Computed values

With MS-B86bl, we obtain for Nb3SeS [No. 63] (remark: doubtful: it includes the strain energy of another functional's geometry) an energy of mixing ΔE_mix (reference states: Nb3Se2 and Nb3S2, both in space group I4/mmm) of -6.350 meV atom⁻¹.